Q: What does r2SCAN meta-GGA give for the (10-10) facet of Sc7NiCl12 (R-3) (outermost layer Cl, subsurface Cl, Cl, half a layer of Sc, ScCl, Cl, ScCl and NiSc)?
A: The moment within spheres of topmost atoms (Sc) is 0.01 μB.

Q: What does PBE0 give for C_O-Hf_Ga in beta-gallium oxide (remark: the host may rearrange around C_O–Hf_Ga(+3))?
A: The metastable transition level above valence band (+4/+3) is 2.25 eV.

Q: What does DD-RSH-CAM give for the Fe_Li defect in alpha-pentalithium aluminate (8c (0.17, 0.62, 0.61))?
A: The transition level above valence band (+2/+1) is 3.54 eV, the transition level below conduction band (+2/+1) is 5.58 eV, the transition level above valence band (+1/0) is 7.20 eV, the transition level below conduction band (+1/0) is 1.92 eV, the transition level above valence band (0/-1) is 9.06 eV and the transition level below conduction band (0/-1) is 0.06 eV.

Task: estimate the r2SCAN+rVV10 result for a random alloy of In0.75Mo0.25P (F-43m).
Answer: mean sizes of spin moments in atomic spheres (Mo) 1.17 μB

Task: estimate the r2SCAN meta-GGA result for the (001) facet of V3Ga2MgO8 (C2/m) (outermost layer half a layer of Mg, subsurface Ga, from the bulk band edges).
Answer: ionization energy 3.7 eV

Q: What does HSE06 hybrid DFT give for the (10-10) surface of La3AgSiS7 (P63) (ending in half a plane of Ag over S, from the bulk band edges)?
A: The ionization energy is 5.4 eV.

Task: estimate the r2SCAN meta-GGA result for the (101) surface of Fe2MnAl (I4mm) (ending in Mn over Fe and, on the other side, ending in Fe over Al).
Answer: mean surface energy 2.18 J/m² and mean tensile surface stress averaged over directions 1.7 N/m

Q: What does r2SCAN meta-GGA give for a neutral Al vacancy in η2-CuAl (C2/m) (site 2d at 0 0.5 0.5, Al-rich)?
A: The formation energy is 1.1 eV.

Q: What does r2SCAN+rVV10 give for KTl2TaBr8 (P-1)?
A: The calculated band gap is 1.2 eV.

Task: estimate the r2SCAN+rVV10 result for SnRhS4 (P2/m).
Answer: layer net moment 0.73 μB per formula unit, layer thickness between outermost nuclei 2.83 Å, layer spacing in the crystal 5.28 Å and shortest contact between layers 2.86 Å

Task: estimate the RPA+ on r2SCAN's orbitals result for Na_i migration in β-silicon nitride (charge state +1) (remark: In this method r2SCAN's two structures are level within 0.03 eV, so they probably aren't its own minimum and saddle, and its own barrier may be higher; this method missed its lab check).
Answer: migration barrier (along [0 0 1]) 0.01 eV

Q: What does HSE06 hybrid DFT give for the Te_Hg defect in BeHgTe2 (I-42d)?
A: The transition level above valence band (-1/-2) is 1.47 eV and the transition level below conduction band (-1/-2) is 0.44 eV.